DFT results

Si, Li_Si center / DD-RSH-CAM (remark: a charge may not be stable) / trap level Et − Ev (1−/2−): 1.03 eV / trap depth Ec − Et (1−/2−): 0.05 eV
bare Ru(0001), bis(2,4-dimethylpentadienyl)ruthenium adsorbed on a full inhibitor layer of (dimethylamino)trimethylsilane (bound by SiMe3(NMe2) → SiC5H14N* + ½ H2; 1.9 per nm²), 1.57 nm² cell / optB88-vdW//r2SCAN+rVV10 (remark: not checked against measurements) / adsorption energy of the intact molecule, negative when bound: -0.63 eV
surface reaction CH₃OH_ads → CH₃O_ads + H_ads on Mo(110) with 10.7 × 10¹⁴ cm⁻² of preadsorbed F, 1.12 nm² cell / optB88-vdW//rev-vdW-DF2 (remark: the same calculation in rev-vdW-DF2 missed its lab check on clean surfaces' barriers; the layer has a lower arrangement that the search missed; the barrier may be too high, as the path starts above the reactants' lowest state; counts from the reactant's rearranged layer; the top may be too high, as its layer is in a higher form than the reactant's) / reverse activation energy relative to the separately adsorbed products: 2.04 eV / transition-state destabilisation relative to the clean surface, both energies referenced to the gas (positive = less stable): 0.31 eV
second transition state in the aqueous oxidation of the Ge-Si bond of Ge(OSiH3)3-SiH3 (a cluster model of SiGe under its native oxide) by peracetic acid, 3 further explicit waters, etchant at 1 mol/L, multistep oxidation; at this point: Ge-Si breaks and H transfer / ωB97M-V/SMD//B3LYP-D4 / Ge–Si(leaving group) Wiberg bond index: 0.41 / net atomic charge of the germanium centre from intrinsic atomic orbitals: 1.00 e / net atomic charge of the leaving Si from IAO population analysis: 0.83 e